Within rev-vdW-DF2, NH2NH/Ru(10-15) with 1.8 EtCp nm⁻² preadsorbed (supercell area of 1.69 nm²) is found to have a shortest bond from adsorbate N to surface Ru of 2.12 Å, a N-H bond length within the adsorbate of 1.03 Å and a N-N bond length within the adsorbate of 1.46 Å. the Fe_Mo+O_S complex, two substituents on neighbouring sites, in isolated free-standing monolayer 2H-MoS2 was studied in DFT-HSE06 (remark: not checked against measurements), where its binding energy (positive if they attract) (between neutral defects) equals 0.44 eV. Within r²SCAN with semicore states, an In atom (bonded to 6 O at 2.05 to 2.43 Å) (the lower in coupling of 2 such) in amorphous indium-gallium oxide (1:1 In:Ga) (melt-quench model no. 7, without defects) (remark: such values missed their lab check, which had only other elements; a learned potential made the glass) is found to have a quadrupole coupling C_Q of ¹¹⁵In of -393 MHz. Interstitial H (H_{i}) in zinc-blende ZnS in F-43m, No. 216 (total magnetic moment 1 μB for q = 0 and 0 μB for q = -1) was studied in DFT-r2SCAN (remark: one charge is never the lowest (negative U); such values missed their lab check), where its relaxation energy (charge 0, from the geometry of charge -1) equals 0.76 eV, its Huang Rhys factor (charge 0, from the geometry of charge -1) equals 47, its effective phonon energy (charge 0, along the 0/-1 configuration coordinate) equals 15 meV, its relaxation energy (charge -1, from the geometry of charge 0) equals 0.93 eV, its Huang Rhys factor (charge -1, from the geometry of charge 0) equals 45 and its effective phonon energy (charge -1, along the 0/-1 configuration coordinate) equals 20 meV. The reaction Si-N + H2 → Si-H + H-N of one molecule with one Si-N bond in amorphous-phase Si4O5N2 (lowest among the bonds of this kind examined) was studied in rev-vdW-DF2 on r²SCAN+rVV10 geometries (remark: barely checked against measurements; a learned potential made the glass; probably about 0.2 eV too low, to judge by coupled cluster on molecules), where its transition-state energy (relative to the free gas and the empty glass) equals 1.37 eV. Within DFT-r2SCAN, La_i in amorphous Y2O3 (charge state +3, averaged over the lowest-energy site in each cell) (remark: a learned potential made the glass) is found to have a Bader charge of La of 2.08 e and a net spin moment of 0.0 μB. The P-P pair (P_{In}–P_{In}) in zinc-blende indium monophosphide in F-43m, No. 216 (charge -1, spin 1/2, about C1 symmetry, nucleus: P with 3 P at 2.22 to 2.26 Å, part of the defect, 4.81 Å from the atom with the most spin) was studied in PBEsol on HSE06 geometries (remark: this charge is never the stable one; rough, as it's sensitive to the k-mesh; the isotropic part lacks core polarization; in a test radical the isotropic part was over 25% off the all-electron value), where its isotropic ³¹P hyperfine coupling a equals 0.98 MHz and its axial ³¹P hyperfine coupling b (A∥ = a + 2b) equals 3.89 MHz. Within ωB97M-V//r²SCAN+rVV10, the reaction CH3* + H* → CH4(g) (recombinative desorption) at two top atoms that face each other across a trough (Al-CH3 and Sb-H) on AlSb (110) surface, otherwise clean (1.61 nm² supercell) (remark: r2SCAN+rVV10 missed its lab check on barriers) is found to have an activation barrier of 1.36 eV and a reverse barrier (from the adsorbed products) of 2.04 eV. Within harmonic transition-state theory on rev-vdW-DF2, bond scission in adsorbed SiCl3I yielding SiCl3* + I* on the Si/Ti-terminated (131) plane of the C54 polymorph of TiSi2 (Miller indices for a < b < c) (remark: this method missed its lab check on barriers; it probably has a faster way to split) is found to have a log10 of the backward rate constant in s⁻¹ (300 °C, per site at unit coverages) of -0.2 and a log10 of the reaction probability per collision from the gas (300 °C) of 0.0. Within RPBE//rev-vdW-DF2, surface SiH3CH3 splitting into CH3 and SiH3, all adsorbed, on Ni/Si-terminated NiSi(111) precovered with 1.9 C5H5 (Cp) per nm² (supercell area of 1.54 nm²) (remark: only an estimate, as no saddle converged) is found to have a reverse activation barrier from the separately adsorbed products of 2.38 eV and an energy of the transition state relative to the gas-phase reactant of 1.40 eV. Within r²SCAN with semicore states, an O atom (bonded to 1 In, 1 Ga and 1 Zn at 1.85 to 2.17 Å) in amorphous multicomponent oxide with In, Ga and Zn cations in a mole ratio of 3:2:1 (melt-quench model no. 6, without defects) (remark: such values missed their lab check; a learned potential made the glass) is found to have a quadrupole coupling C_Q of ¹⁷O of 4.85 MHz. SiH3CH3 adsorbed on Si-terminated MnP-type RhSi(011) (axes b < a < c) precovered with 4.4 CH2CHCH2 per nm² (supercell area of 1.58 nm²) was studied in RPBE//rev-vdW-DF2 (remark: the same calculation in rev-vdW-DF2 missed its lab check on clean surfaces), where its adsorption energy (negative if bound) equals 0.16 eV. Within r²SCAN on PBEsol geometries, vacancies created by randomly removing Zr atoms in Zr4Al3 in P6/mmm, No. 191 (6.2 per 100 lattice sites, i.e. 11% of the Zr sublattice, ferromagnetic initialization) (remark: some moments ended antiparallel, which may not be the lowest order; many defects may have changed form on relaxing; this functional tends to overestimate metals' moments; relaxed without spin) is found to have a mean size of an atom's magnetic moment of 0.03 μB and a largest size of an atom's magnetic moment of 0.44 μB. The etch step (*N)(*O)2Si(NH2) + HF(g) → (*N)(*O)SiF(NH2) + *OH (HF breaking the Si-O back bond) on amorphous Si2N2O with 1.7 NH2, 3.4 OH and 3.4 NH per nm² (at the Si that starts bonded to O at 1.63, O at 1.64, N at 1.71 and N at 1.72 Å, whose 1.63 Å bond breaks, 1.18 nm² cell) was studied in rev-vdW-DF2//r²SCAN+rVV10 (remark: not checked against measurements; one patch of a glass that a learned potential made; one site of one small amorphous model; the surface is metastable, as it has a lower form), where its adsorption energy before reaction (negative if bound) equals -0.94 eV and its reaction energy (from the separated reactants to the product, at the best site found) equals -0.49 eV. the rhodium (100) surface with adsorbed CH3C (supercell area of 1.16 nm²) was studied in optB88-vdW//rev-vdW-DF2 (remark: a forced packing, past saturation), where its mean formation energy per adsorbate (11.2 per nm², against CH4(g) and H2(g)) equals 1.85 eV and its mean formation energy per adsorbate (12.0 per nm², against CH4(g) and H2(g)) equals 2.21 eV. Within DFT-PBEsol, the band of the O-H stretch of weakly hydrogen-bonded OH bonded to Hf and Si (one mode per cell) at the reacting site after the step Ta-O-H* + HfCl4 → Ta-O-HfCl3* + HCl (earlier: TaCl5 binds at O-H and loses Cl as HCl, then H2O replaces the grafted group's Cl with OH, releasing HCl (four times)) on low-cristobalite SiO2(101) (single-silanol coverage: 4.9 nm⁻²) (1.6 nm² surface cell) (remark: not checked against measurements; the product may have lower forms) is found to have an infrared intensity (per cell, field normal to the surface) of 160 km/mol. Ca on W's site in WC in P-6m2 was studied in optB86b-vdW on r²SCAN geometries (remark: not checked against measurements; may not be converged with the cell's size), where its solution energy (against bulk Ca and bulk W) equals 5.48 eV. An O atom (bonded to 3 In and 1 Ga; 3.25 Å from the defect) at an O vacancy (charge 0; the missing O was bonded to 2 In and 2 Ga; nearest metals In at 1.8 Å, Ga at 1.8 Å, In at 2.1 Å, Ga at 2.3 Å and Ga at 3.7 Å) in amorphous In-Ga oxide (In:Ga = 2:1) was studied in HSE06 on r²SCAN geometries (remark: such values missed their lab check; a learned potential made the glass), where its quadrupole coupling C_Q of ¹⁷O equals 2.50 MHz. An ordered monolayer of the sulfonic acid C4H10O3S (R-SO3H → RSO3* + H*, R = butyl, H* on a surface anion) on adsorbate-free rutile-type TiO2(110) (5.23 molecules/nm², 2 per cell) was studied in r²SCAN+rVV10 on rev-vdW-DF2 geometries (remark: not checked against measurements; sensitive to the slab's thickness; not every molecule is bonded to the surface; protons moved, so the layer isn't quite the equation's product), where its reaction energy per molecule (from the uncoated surface and the gas, negative if favourable) equals -1.92 eV. adsorbed Ni(CO)4 on the Ni-terminated δ-phase Ni2Si(100) slab (lattice parameters b < a < c) with a preadsorbed Cl coverage of 3.8 nm⁻² (supercell area of 1.05 nm²) was studied in r²SCAN+rVV10//rev-vdW-DF2 (remark: the same calculation in rev-vdW-DF2 missed its lab check on clean surfaces; the layer rearranges into a higher form than its reference, and a lower one may exist; it may split as it lands; an adsorbed state may be short-lived), where its change in adsorption energy from the clean surface (positive if weaker) equals 0.02 eV. the surface step cyclo-CCH2CH2CHCHCH2CH2CH* → cyclo-CCH2CHCHCHCH2CH2CH* + H* on θ-CuAl2(101) (Al/Cu termination) was studied in harmonic transition-state theory on r²SCAN+rVV10//rev-vdW-DF2 (remark: the same calculation in rev-vdW-DF2 missed its lab check on barriers), where its log10 of the forward rate constant in s⁻¹ (200 °C) equals 4.5, its log10 of the forward rate constant in s⁻¹ (300 °C) equals 5.8, its log10 of the forward rate constant in s⁻¹ (400 °C) equals 6.7 and its log10 of the backward rate constant in s⁻¹ (300 °C, per site at unit coverages) equals 4.1. Within r²SCAN on HSE06 geometries, the Ga-vacancy pair (Ga_{Hf}–V_{O}) in ordered Hf0.5Zr0.5O2 in Pc, No. 7 (polar orthorhombic phase, Hf and Zr in alternate (001) planes, charge -2, spin 1/2, on the O site with 2 Hf and 1 Zr at a mean 2.11 Å, about C1 symmetry, nucleus: O with 1 Hf at 2.02 Å, 1 Ga at 2.04 Å and 1 Zr at 2.15 Å, 4.19 Å from the atom with the most spin) (remark: in a test radical the isotropic part was over 25% off the all-electron value) is found to have an isotropic ¹⁷O hyperfine coupling a of -18.5 MHz and an axial ¹⁷O hyperfine coupling b (A∥ = a + 2b) of -2.01 MHz. a single S adatom on Au(111) was studied in RPBE (remark: the same calculation in r2SCAN+rVV10 missed its lab check on barriers), where its hopping diffusion barrier in the easiest direction equals 0.451 eV. a short-circuited TiN(111)/Hf0.5Zr0.5O2(001)/TiN(111) capacitor with a polar Pca2_1 film and Ti-terminated electrodes (8 cation planes thick, ordered alloy, rock-salt TiN strained to fit the film, single domain, polarization counted from cubic fluorite, with Si in place of all the outermost cations at its top interface) was studied in PBEsol on r²SCAN+rVV10 geometries (remark: not checked against measurements; an interface reacted; such voltages were far off in lab checks, mostly with the wrong sign), where its built-in voltage (top electron barrier minus bottom, at zero displacement field) equals 0.44 V.